compound  symmetry  case  method  remark  result
amorphous 4:1:1 indium-gallium-zinc oxide  -  In atom (bonded to 5 O; to 6 O without the defect; 2.00 Å from the defect) at an O vacancy (charge +2; the missing O was bonded to 4 In; nearest metals In at 2.0 Å, In at 2.6 Å, In at 2.6 Å, In at 2.7 Å and In at 3.6 Å)  r2SCAN meta-GGA  such values missed their lab check, which had only other elements; a learned potential made the glass; includes a lasting rearrangement of the glass  quadrupole coupling C_Q of ¹¹⁵In -243 MHz; field-gradient asymmetry η 0.40
SiH$_{3}$Cl* → SiH$_{3}$* + Cl*, Ni/Si-terminated NiSi(111), 0.6 iPr-dad nm⁻² precoverage  -  1.54 nm² cell, iPr-dad: 1,4-diisopropyl-1,4-diazabutadiene  rev-vdW-DF2  the saddle is mainly another motion than the bond's breaking; further bonds break past the saddle  Si-Cl distance in the transition state (breaking bond) 2.12 Å; magnitude of the transition state's imaginary frequency (rigid slab) 35 cm-1; net Bader charge on the adsorbate in the transition state -0.10 e; zero-point correction to the forward barrier -0.01 eV
bixbyite In$_{2}$O$_{3}$  Ia$\bar{3}$  Rh$_\text{In}$, charge +2, spin 1, on the In site with 6 O at a mean 2.18 Å, about Ci symmetry, nucleus: In with 6 O at 2.10 to 2.45 Å, 3.39 Å from the atom with the most spin, mean of 2 alike  r2SCAN on HSE06 geometries  the isotropic part lacks core polarization  isotropic ¹¹⁵In hyperfine coupling a 3.52 MHz; axial ¹¹⁵In hyperfine coupling b (A∥ = a + 2b) 3.17 MHz
amorphous oxide of In and Ga in the atomic ratio 1:2  -  In atom (bonded to 4 O and 1 H; to 5 O without the defect; 1.95 Å from the defect) at interstitial H (charge -1; as H on metal; nearest metals Ga at 1.8 Å, In at 2.0 Å, In at 2.7 Å, Ga at 3.2 Å and In at 3.4 Å)  LAK on r2SCAN geometries  such values missed their lab check, which had only other elements; a learned potential made the glass; usually not the lowest form at this charge  quadrupole coupling C_Q of ¹¹⁵In 138 MHz
orthorhombic ZrSi$_{2}$  Cmcm  migration of the B interstitial, at rest B takes a site of Si and pushes that atom out, at the highest saddle for diffusion along [001], B next to 2 Si, host Si displaced off the lattice sites  r2SCAN meta-GGA  rough, from a coarse k-mesh  relaxation volume 8.0 Å³
gas-phase dissociative electron attachment e⁻ + PhNMe2 → C8H10N⁻ (SMILES [CH2]N(C)c1ccccc1) + H  -  parent molecule: N,N-dimethylaniline  CCSD(T)//ωB97X-D3(BJ)  not checked against measurements  thermochemical threshold energy at 0 K 3.55 eV
Si(100)-(2×1), with one H on each dimer atom  -  etch step (*Si)2(*SiH)SiH + F2(g) → (*Si)2SiHF + *SiHF (F2 breaking the Si-Si dimer bond; biaxially strained by -2%), 1.14 nm² cell  RPBE//r2SCAN+rVV10  not checked against measurements; the molecule's second half may instead land elsewhere or escape  reaction energy (from the separated reactants to the product) -6.87 eV
uncovered (111) face of platinum  -  C atom (in C6H18HfN3; bonded to 3 H and N; one of 6 alike) of the adsorbed product of the step Hf(NMe2)4 → Hf(NMe2)3* + NMe2*, coverage 0.94 per nm²  r2SCAN on r2SCAN+rVV10 geometries  the program warned about the relaxation's electronic state; the product may have lower forms; the hole is probably overscreened in this small cell; a charge-transfer final state, so the main line may lie higher  Bader charge of C (with the core hole, counting its charge) -0.74 e; adsorbate's gain of Bader electrons with the core hole (which overstates the charge transfer) 0.59